{"formula": "tetragonal Ni1 Pt6 W1", "sg": "P4/mmm, tetragonal", "case": "neutral interstitial hydrogen atom (H_i), 32-atom host supercell, chemical potentials taken from the elemental phases", "xc": "r2SCAN+rVV10", "defect formation energy [eV]": 0.5}
{"formula": "monoclinic Hg2 Se1 Te5 Zn4", "sg": "Cm, monoclinic", "case": "substitutional aluminum impurity at the mercury site (Al_Hg) (next to 2 Se and 2 Te), sublattice concentration 1/6", "xc": "LDA", "remark": "doubtful", "substitution energy [eV]": -0.2}
{"formula": "trigonal Pd2 Se3 Sn1", "sg": "P-3m1, trigonal", "xc": "PET-OMat-S (machine-learned potential)", "shear modulus (Hill average) [GPa]": 18.12, "Young's modulus (Hill average) [GPa]": 48.80, "elastic constant C11 [GPa]": 74.99, "elastic constant C12 [GPa]": 44.50, "elastic constant C13 [GPa]": 44.09, "elastic constant C33 [GPa]": 63.83}
{"formula": "tetragonal V3 W5(110) surface", "sg": "P4/mmm, tetragonal", "case": "film 8.7 angstroms in thickness", "xc": "r²SCAN", "remark": "doubtful", "density of states within about 0.2 eV of the Fermi level [states/eV per atom]": 0.651}
{"formula": "tetragonal Cu1 Pt1 Zr4", "sg": "P4/mmm, tetragonal", "case": "neutral copper monovacancy (V_Cu), 24-atom host supercell, chemical potentials taken from the elemental phases", "xc": "SevenNet-0 (machine-learned potential)", "defect formation energy [eV]": 1.1}
{"formula": "Sc2Ni6Si", "case": "(0001) film, about 11 Å thick (on the ordered crystal's own axes), with Fe for the outermost Ni", "xc": "HSE", "calculated band gap [eV]": 0.0}
{"formula": "tetragonal Pd5 Sc4 Y1(110) surface", "sg": "P4/mmm, tetragonal", "case": "film 7.0 angstroms in thickness", "xc": "GGA-PBEsol", "surface energy [J/m²]": 1.3}
{"formula": "orthorhombic Fe1 O4 Se1", "sg": "Pmn2_1, orthorhombic", "xc": "evGW0@r2SCAN", "remark": "not the ground state; doubtful", "calculated widest gap near the Fermi level [eV]": 2.042}